- a bilayer of SnSSe (S-Sn-Se from the bottom) on ZrSe2 in AbC AcB stacking, sites lettered from the bottom, anions in capitals, strained to a common lattice: DFT-LDA (remark: not checked against measurements; rough, as the gap is nearly or fully closed) VBM relative to the vacuum level above -5.367 eV, conduction band edge with respect to the vacuum level above the slab -5.317 eV